DFT results

low-density amorphous InGaZnO₄ (5.24 g/cm³) with one O atom replaced by F, charge +1, as a fluoride ion, with F bonded to Ga at 1.90 Å, In at 2.30 Å, Zn at 2.35 Å | r2SCAN (remark: a learned potential made the glass) | harmonic frequency of the defect's highest localized mode with the host clamped 419 1/cm | net Bader charge of that fluorine atom -0.79 e
4H hexagonal SrCeO3, stress-free | LDA (remark: not checked against measurements; the 4H hexagonal cell is probably only metastable; the 4H hexagonal cell's phonons weren't tested) | relative phase energy E − E(perovskite) 549.3 meV per formula unit
Ir(111)-(2×2) with 0.25 ML of O in fcc sites, N atom (bonded to 3 Si, and to Ir of the surface) of intact adsorbed trisilylamine, surface concentration Γ = 0.98 nm⁻² | r2SCAN ΔSCF on r2SCAN+rVV10 geometries (remark: not checked against measurements; at best metastable, as a reacted form is lower) | shift in N 1s core ionisation energy (binding energy plus adsorbate-free surface work function) relative to nitrogen attached to 3 Si in SiH₃(NSi₂H₆) gas -0.21 eV | nitrogen 1s chemical shift (initial-state part, relative to nitrogen bonded to 3 Si in SiH₃(NSi₂H₆) vapour, after adding the work function of the surface without adsorbates) 2.36 eV | screening contribution ΔE_scr to the N 1s XPS shift from N with 3 Si nearest neighbours in SiH₃(NSi₂H₆) vapour, after adding the surface's pre-adsorption work function -2.57 eV
am-SiO₂ with a surface OH concentration of 4.1 per nm², intact adsorbed MeSO3H, surface concentration Γ = 0.69 nm⁻² | r2SCAN on r2SCAN+rVV10 geometries (remark: one small patch, and a learned potential made the glass; the surface is metastable, as it has a lower form) | vacuum level (VL) shift due to the adsorbate, referenced to the adsorbate-free surface 0.32 eV